DFT results

According to HSE06 hybrid DFT, the nitrogen-hafnium pair (N_i–Hf_Al) in wurtzite aluminum nitride (charge +1, spin 1/2, about C1 symmetry, nucleus: N with 1 N at 1.34 Å, 2 Al at 1.86 to 1.93 Å and 1 Hf at 2.14 Å, part of the defect, 1.34 Å from the atom with the most spin) has a ¹⁴N isotropic hyperfine coupling constant of 7.64 MHz, a ¹⁴N anisotropic hyperfine constant b (A∥ = a + 2b) of 15.9 MHz, a ¹⁴N quadrupole coupling constant e²qQ/h of -3.27 MHz, a ηQ of 0.88, a spin-up minus spin-down electron count in the atom's Voronoi cell of 0.271 electrons and a site-projected net spin of s character (PAW sphere) of 0.006 electrons.
At the HSE06 hybrid DFT level, Ca on Ga's site next to Fe on Ga's site in wurtzite GaN in P63mc (charge -1, spin 5/2, about Cs symmetry, nucleus: N with 1 Fe at 1.89 Å, 2 Ga at 1.89 to 1.90 Å and 1 Ca at 2.23 Å, 1.89 Å from the atom with the most spin) shows a ¹⁴N isotropic hyperfine coupling constant of 6.24 MHz, a ¹⁴N anisotropic hyperfine constant b (A∥ = a + 2b) of -0.90 MHz, a ¹⁴N quadrupole coupling constant e²qQ/h of -1.90 MHz, a ηQ of 0.54, a spin-up minus spin-down electron count in the atom's Voronoi cell of 0.244 electrons and a site-projected net spin of s character (PAW sphere) of 0.013 electrons.